Calculated properties

Ca₇Rh₂Au₂ (space group Imm2, No. 44)
functional: r²SCAN
ΔHf: -0.51 eV per atom

CeNpBr₆ (space group C2/m, No. 12)
functional: r²SCAN+rVV10
ΔHf: -1.97 eV per atom

Mg₂Rh₅SiB₂ (space group P4/mbm, No. 127)
functional: r²SCAN
ΔHf: -0.75 eV per atom

Pd₄PtAg₃ (space group C2/m, No. 12)
functional: r²SCAN
ΔHf: -0.04 eV per atom